Compound & System & Functional & Remark & IR intensity per cell with the field normal to the surface [km/mol] \\
\hline
α-cristobalite SiO₂(101) surface with 4.9 single silanol groups per nm² & band of the bend of OH bonded to Hf and Si (one mode per cell) at the reacting site after the step O-HfBr3* + H2S → O-HfBr2(SH)* + HBr (earlier: HfBr4 binds at O-H and loses Br as HBr), lateral cell size 1.6 nm² & rev-vdW-DF2 & not checked against measurements; the product may have lower forms & 120 \\
Ru(0001) with a (2×2) O adlayer at quarter-monolayer coverage in hcp hollows & band of the Ru-O stretch of O bonded to three Ru and Si (one mode per cell) at the reacting site after the step SiMe3(NMe2) → SiMe3* + NMe2*, lateral cell size 1.0 nm² & r²SCAN+rVV10 & not checked against measurements; the product may have lower forms & 0.0 \\
clean (2 × 1) Si(001) surface & band of the bend of SiH bonded to three Si (2 modes per cell) at the reacting site after the step GeH4(g) → GeH3* + H* (at neighbouring atoms of two dimers in one row (bare Si and bare Ge)), lateral cell size 2.4 nm² & rev-vdW-DF2 & not checked against measurements; the product may have lower forms & 0.1 \\
(0001) face of beta-Si₃N₄ carrying 6.0 NH₂ sites and 6.0 NH sites per nm² & band of the rock of NH2 bonded to Si (one mode per cell) at the reacting site after the step N-HfCl3* + N2H4 → N-HfCl2(NHNH2)* + HCl (earlier: HfCl4 binds at N-H and loses Cl as HCl), lateral cell size 1.5 nm² & PBEsol & not checked against measurements; the product may have lower forms; less sure, as it couples to atoms that were held & 10 \\
hydroxylated α-Al₂O₃(0001) (15.3 bridging OH/nm²) & band of the O-H stretch of OH bonded to two Al (3 modes per cell) at the reacting site after the step O-H* + (O)2MoF4* → (O)3MoF3* + HF (earlier: MoF6 binds at O-H and loses F as HF, then the grafted group loses F as HF to another O-H), lateral cell size 1.4 nm² & r²SCAN+rVV10 & not checked against measurements; the product may have lower forms & 40 \\